First-principles data

| Formula | Space group | System | Functional | Result |
|---|---|---|---|---|
| cubic Nb2MoCo | Fm-3m, #225 | - | r2SCAN | net magnetic moment μ 0.29 μB/atom |
| monoclinic Cd2HgSeTe2(010) surface | Cm, #8 | d_slab = 6.8 Å | PET-OMAD-S (machine-learned potential) | surface energy σ 0.26 J m⁻² |